a-Ga-Zn-O (cation ratio Ga:Zn = 5:1), Ga atom (neighbours O at 1.82, 1.90, 1.91 and 1.92 Å; nearest metal Ga at 3.04 Å; 1.59 Å from the defect) at an O vacancy (charge +1; the missing O was bonded to 3 Ga; nearest metals Ga at 1.6 Å, Ga at 2.0 Å, Ga at 2.1 Å, Zn at 3.1 Å and Ga at 3.1 Å) by HSE06 on r2SCAN geometries (remark: a learned potential made the glass; this form is never the stable one in HSE06) => local s spin magnetization inside the PAW sphere 0.007 electrons, n$_{p}$↑ − n$_{p}$↓ within the atomic PAW sphere 0.009 electrons, d contribution to the atomic spin moment inside the PAW sphere 0.007 electrons
low-density a-InGaZnO$_{4}$ model with ρ = 4.75 g·cm⁻³, In atom (neighbours O at 2.08, 2.20, 2.25 and 2.30 Å; nearest metal Ga at 2.91 Å; 2.83 Å from the defect) with the most spin in its sphere at an O vacancy holding one H (charge 0; as H on metal; the missing O was bonded to 1 In, 1 Ga and 1 Zn; nearest metals Zn at 1.7 Å, Ga at 1.9 Å, In at 2.8 Å, Ga at 3.2 Å and Zn at 3.7 Å) by DFT (r2SCAN) (remark: a learned potential made the glass; it may ionize in a larger cell; this form is never the stable one in HSE06) => local s spin magnetization inside the PAW sphere 0.135 electrons, n$_{p}$↑ − n$_{p}$↓ within the atomic PAW sphere 0.057 electrons, d contribution to the atomic spin moment inside the PAW sphere 0.008 electrons
Ga$_{2}$O$_{3}$ (amorphous), Ga atom (neighbours O at 1.78, 1.88 and 1.93 Å; nearest metal Ga at 2.97 Å; 1.7 Å from the defect) with the most spin in its sphere at an O vacancy (charge +1; the missing O was bonded to 4 Ga; nearest metals Ga at 1.7 Å, Ga at 2.1 Å, Ga at 2.2 Å, Ga at 2.3 Å and Ga at 3.3 Å) by DFT (r2SCAN) (remark: a learned potential made the glass; this form is never the stable one in HSE06) => local s spin magnetization inside the PAW sphere 0.136 electrons, n$_{p}$↑ − n$_{p}$↓ within the atomic PAW sphere 0.125 electrons, d contribution to the atomic spin moment inside the PAW sphere 0.003 electrons
amorphous 1:3:2 indium-gallium-zinc oxide, O atom (neighbours Ga at 1.85 Å (which has 3 O), Zn at 1.91 Å (5 O), Ga at 2.15 Å (5 O), In at 2.28 Å (6 O); 3.18 Å from the defect) at an O vacancy holding one H (charge 0; as H on metal; the missing O was bonded to 2 Ga and 1 Zn; nearest metals Ga at 1.8 Å, Ga at 1.9 Å, Zn at 2.6 Å, Ga at 3.5 Å and Zn at 3.6 Å) by HSE06 on r2SCAN geometries (remark: a learned potential made the glass; this form is never the stable one in HSE06) => local s spin magnetization inside the PAW sphere 0.006 electrons, n$_{p}$↑ − n$_{p}$↓ within the atomic PAW sphere 0.047 electrons
a-Ga-Zn-O (cation ratio Ga:Zn = 1:1), Zn atom (neighbours O at 1.91 and 1.92 Å; nearest metal Ga at 2.66 Å; 2.25 Å from the defect) with the most spin in its sphere at an O vacancy holding one H (charge 0; as H on metal; the missing O was bonded to 2 Ga and 2 Zn; nearest metals Zn at 1.9 Å, Ga at 2.1 Å, Ga at 2.1 Å, Zn at 2.3 Å and Zn at 3.2 Å) by LAK on r2SCAN geometries (remark: a learned potential made the glass; this form is never the stable one in HSE06) => local s spin magnetization inside the PAW sphere 0.098 electrons, n$_{p}$↑ − n$_{p}$↓ within the atomic PAW sphere 0.077 electrons, d contribution to the atomic spin moment inside the PAW sphere 0.004 electrons
amorphous 1:1:2 indium-gallium-zinc oxide, Zn atom (neighbours O at 1.84, 1.92 and 1.95 Å; nearest metal In at 2.89 Å; 2.16 Å from the defect) at an O vacancy (charge +1; the missing O was bonded to 1 In, 1 Ga and 2 Zn; nearest metals Ga at 1.7 Å, Zn at 2.2 Å, In at 2.4 Å, Zn at 2.9 Å and Ga at 3.2 Å) by DFT (r2SCAN) (remark: a learned potential made the glass; this form is never the stable one in HSE06) => local s spin magnetization inside the PAW sphere 0.006 electrons, n$_{p}$↑ − n$_{p}$↓ within the atomic PAW sphere 0.017 electrons, d contribution to the atomic spin moment inside the PAW sphere 0.014 electrons
amorphous 3:2:1 indium-gallium-zinc oxide, O atom (neighbours Zn at 1.98 Å (which has 4 O), In at 2.11 Å (6 O), In at 2.11 Å (6 O), In at 2.54 Å (7 O); 2.55 Å from the defect) at interstitial H (charge 0; as H on metal; nearest metals Zn at 1.7 Å, Zn at 2.3 Å, Ga at 2.9 Å, Ga at 3.2 Å and Ga at 3.3 Å) by HSE06 on r2SCAN geometries (remark: a learned potential made the glass; the structure isn't a minimum in HSE06; this form is never the stable one in HSE06) => local s spin magnetization inside the PAW sphere 0.006 electrons, n$_{p}$↑ − n$_{p}$↓ within the atomic PAW sphere 0.093 electrons
a-In-Ga-O (cation ratio In:Ga = 1:5), In atom (neighbours O at 2.10, 2.12, 2.18, 2.20, 2.26 and 2.38 Å; nearest metal Ga at 2.95 Å; 4.54 Å from the defect) at an O vacancy holding one H (charge 0; as H on metal; the missing O was bonded to 3 Ga; nearest metals Ga at 1.7 Å, Ga at 1.8 Å, Ga at 2.2 Å, Ga at 3.4 Å and Ga at 3.5 Å) by HSE06 on r2SCAN geometries (remark: a learned potential made the glass; it may ionize in a larger cell; this form is never the stable one in HSE06) => local s spin magnetization inside the PAW sphere 0.003 electrons, n$_{p}$↑ − n$_{p}$↓ within the atomic PAW sphere 0.001 electrons, d contribution to the atomic spin moment inside the PAW sphere 0.000 electrons
amorphous 4:2:3 indium-gallium-zinc oxide, O atom (neighbours Ga at 1.88 Å (which has 4 O), In at 2.19 Å (5 O), In at 2.33 Å (6 O), In at 2.41 Å (6 O); 2.99 Å from the defect) at an O vacancy (charge +1; the missing O was bonded to 1 In and 2 Ga; nearest metals Ga at 1.8 Å, In at 1.9 Å, Ga at 2.9 Å, In at 3.0 Å and Zn at 3.3 Å) by DFT (r2SCAN) (remark: a learned potential made the glass; this form is never the stable one in HSE06) => local s spin magnetization inside the PAW sphere 0.003 electrons, n$_{p}$↑ − n$_{p}$↓ within the atomic PAW sphere 0.059 electrons
amorphous In-Ga-Zn oxide (In:Ga:Zn = 1:3:6), In atom (neighbours O at 2.03, 2.05, 2.09 and 2.17 Å; nearest metal Zn at 3.01 Å; 3.83 Å from the defect) at an O vacancy (charge +1; the missing O was bonded to 1 In, 1 Ga and 1 Zn; nearest metals In at 2.1 Å, Ga at 2.2 Å, Zn at 2.4 Å, Zn at 3.2 Å and Ga at 3.2 Å) by LAK on r2SCAN geometries (remark: a learned potential made the glass; it may ionize in a larger cell; this form is never the stable one in HSE06) => local s spin magnetization inside the PAW sphere 0.006 electrons, n$_{p}$↑ − n$_{p}$↓ within the atomic PAW sphere 0.002 electrons, d contribution to the atomic spin moment inside the PAW sphere 0.000 electrons
amorphous 1:4:1 indium-gallium-zinc oxide, O atom (neighbours Ga at 1.95 Å (which has 3 O), Ga at 1.96 Å (4 O), In at 2.20 Å (5 O), Zn at 2.20 Å (5 O); 2.54 Å from the defect) at an O vacancy (charge +1; the missing O was bonded to 1 In, 2 Ga and 1 Zn; nearest metals Ga at 1.7 Å, Zn at 2.0 Å, Ga at 2.3 Å, In at 2.4 Å and Ga at 3.5 Å) by HSE06 on r2SCAN geometries (remark: a learned potential made the glass; this form is never the stable one in HSE06) => local s spin magnetization inside the PAW sphere 0.006 electrons, n$_{p}$↑ − n$_{p}$↓ within the atomic PAW sphere 0.056 electrons
a-In-Ga-O (cation ratio In:Ga = 1:2), Ga atom (neighbours O at 1.85, 1.86, 1.87 and 1.87 Å; nearest metal Ga at 3.03 Å; 3.97 Å from the defect) at an O vacancy (charge +1; the missing O was bonded to 4 Ga; nearest metals Ga at 1.9 Å, Ga at 2.3 Å, Ga at 2.3 Å, Ga at 2.4 Å and Ga at 3.2 Å) by LAK on r2SCAN geometries (remark: a learned potential made the glass; this form is never the stable one in HSE06) => local s spin magnetization inside the PAW sphere 0.002 electrons, n$_{p}$↑ − n$_{p}$↓ within the atomic PAW sphere 0.003 electrons, d contribution to the atomic spin moment inside the PAW sphere 0.001 electrons
amorphous In-Ga-Zn oxide (In:Ga:Zn = 2:3:1), O atom (neighbours Zn at 1.85 Å (which has 3 O), In at 2.06 Å (4 O), In at 2.10 Å (6 O); 3.24 Å from the defect) at an O vacancy holding one H (charge 0; as H on metal; the missing O was bonded to 1 In and 2 Ga; nearest metals In at 2.0 Å, Zn at 2.2 Å, In at 3.1 Å, Ga at 3.2 Å and Ga at 3.2 Å) by HSE06 on r2SCAN geometries (remark: a learned potential made the glass; this form is never the stable one in HSE06) => local s spin magnetization inside the PAW sphere 0.008 electrons, n$_{p}$↑ − n$_{p}$↓ within the atomic PAW sphere 0.051 electrons
amorphous In-Ga-Zn oxide (In:Ga:Zn = 2:1:2), O atom (neighbours Ga at 1.84 Å (which has 4 O), In at 2.07 Å (4 O), In at 2.26 Å (7 O); 2.46 Å from the defect) at an O vacancy (charge +1; the missing O was bonded to 1 In, 1 Ga and 1 Zn; nearest metals Zn at 1.8 Å, In at 1.9 Å, Ga at 2.4 Å, Zn at 3.0 Å and In at 3.3 Å) by HSE06 on r2SCAN geometries (remark: a learned potential made the glass; this form is never the stable one in HSE06) => local s spin magnetization inside the PAW sphere 0.006 electrons, n$_{p}$↑ − n$_{p}$↓ within the atomic PAW sphere 0.062 electrons
amorphous 1:2:1 indium-gallium-zinc oxide, O atom (neighbours Ga at 1.83 Å (which has 4 O), Ga at 1.87 Å (4 O), Zn at 1.97 Å (4 O); 2.59 Å from the defect) at interstitial H (charge 0; as H on metal; nearest metals Zn at 1.9 Å, Ga at 2.7 Å, Ga at 3.0 Å, Ga at 3.2 Å and Zn at 3.4 Å) by DFT (r2SCAN) (remark: a learned potential made the glass; the structure isn't a minimum in HSE06; this form is never the stable one in HSE06) => local s spin magnetization inside the PAW sphere 0.004 electrons, n$_{p}$↑ − n$_{p}$↓ within the atomic PAW sphere 0.031 electrons
a-Ga-Zn-O (cation ratio Ga:Zn = 1:2), Ga atom (neighbours O at 1.83, 1.90 and 1.93 Å; nearest metal Ga at 2.73 Å; 1.97 Å from the defect) with the most spin in its sphere at an O vacancy (charge +1; the missing O was bonded to 1 Ga and 3 Zn; nearest metals Ga at 2.0 Å, Zn at 2.2 Å, Zn at 2.3 Å, Zn at 2.7 Å and Zn at 3.3 Å) by LAK on r2SCAN geometries (remark: a learned potential made the glass; this form is never the stable one in HSE06) => local s spin magnetization inside the PAW sphere 0.119 electrons, n$_{p}$↑ − n$_{p}$↓ within the atomic PAW sphere 0.098 electrons, d contribution to the atomic spin moment inside the PAW sphere 0.005 electrons